DFT results

| compound | system | functional | remark | result |
|---|---|---|---|---|
| O-deficient site (V_O) with added N close to the a-Al2O3/a-InGa3Zn2O8 interface | 5.2 Å deep in a-Al2O3, measured from interface 1 | DFT-r2SCAN | one site in one model; one charge is only metastable; the defect moves or rebonds away from this site; includes a wider rearrangement of the stack; the same calculation in HSE06 missed its lab check | trap energy ET − EV for the +5/+4 transition, with respect to the a-InGa3Zn2O8 valence band 0.17 eV; trap energy ET − EV for the +5/+3 transition, with respect to the a-InGa3Zn2O8 valence band 0.26 eV |
| N_O point defect close to the interface of amorphous HfO2 on amorphous InGa3Zn2O8 | 2.3 Å deep in a-InGa3Zn2O8, measured from interface 1 | TASK | one site in one model; includes a wider rearrangement of the stack; its depth differs with its charge; the same calculation in HSE06 missed its lab check | trap energy ET − EV for the +4/+1 transition, with respect to the a-InGa3Zn2O8 valence band 1.40 eV; trap energy ET − EV for the +4/0 transition, with respect to the a-InGa3Zn2O8 valence band 1.34 eV |